Computed values

InCrO3 [Pnma], (001)-oriented surface, 5.2 Å film | HSE06 hybrid DFT (remark: not the ground state) | ionization energy 6.3 eV